Zr2N [Pnnm, orthorhombic] was studied in HSE06, where its atomic volume equals 15.9 Å³ per atom.